Calculated properties

Calculations on CsAsSTe (space group R3m, #160) with HSE yield an enthalpy of formation of -0.42 eV per atom.

With LDA, we obtain for Ag2HgPbSe2Te2 (space group Fmm2, #42) an electronic DOS in a window of about ±0.2 eV centered on the Fermi energy of 0.281 states/eV per atom.